Computed values

Crystal	Space group	System	lab value	Theory	Cell parameter a [Å]	c-axis length [Å]	Theoretical density [g/cm³]	Mean NN distance [Å]	Minimum distance from Y to its nearest neighbors [Å]	First-shell Y bond distance (max.) [Å]
YTaO4	I-4m2	+1.6% biaxial strain in the (001) plane	unstrained YTaO4 (phase not stated): density 7.5 g/cm³ (Nb-activated phosphor)	r2SCAN meta-GGA	4.058	10.89	6.184	2.022	2.168	2.168